Computed values

Crystal & Space group & Method & Calculated energy gap [eV] \\
\hline
PdFe₃Li₃O₈ & R3̄m & DFT (LDA) & 0.0 \\